First-principles data

compound; system; functional; remark; result
slab model of the antipolar orthorhombic Pbca Hf₀.₅Zr₀.₅O₂ (010) surface (free-standing, 6 cation layers); indexed on a 10.0 × 5.2 × 5.1 Å cell, Hf and Zr in alternate planes, with 2 × (O replaced by NH) on each face per 51 Å² cell; r²SCAN+rVV10; "not checked against measurements; sensitive to the arrangement of H; the k-mesh can miss a band edge"; "ionisation energy (face with the higher vacuum level) 6.71 eV; ionisation energy (face with the lower vacuum level) 6.55 eV; electron affinity (face with the higher vacuum level) 3.36 eV; electron affinity (face with the lower vacuum level) 3.21 eV; calculated band gap (counting any surface states) 3.35 eV"
vacuum-separated HfO₂ (010) slab containing 6 cation planes and constructed from the non-centrosymmetric orthorhombic structure (space group Pca2_1); polar axis c, with 2 NH3 taken up on each face per 26 Å² cell; one-shot HSE06 on r²SCAN+rVV10 orbitals and geometries; "this method missed its lab check; sensitive to the arrangement of H; the k-mesh can miss a band edge"; ionisation energy (from the bulk band edge, mean of both faces) 5.28 eV